Computed values

Y5ScC4 (C2/m) by r²SCAN -> Y–neighbour distance averaged over the 3 closest atoms 2.410 angstrom, Sc–neighbour distance averaged over the 3 closest atoms 2.530 angstrom